First-principles data

| compound | space group | functional | remark | enthalpy of mixing ΔH_mix from the I4/m end members Sr4SnS5 and Ba4SnS5 [meV/atom] |
|---|---|---|---|---|
| Ba3SrSnS5 | Cm | r2SCAN meta-GGA | doubtful: the cell and its end members may not have kept one structure | 3.783 |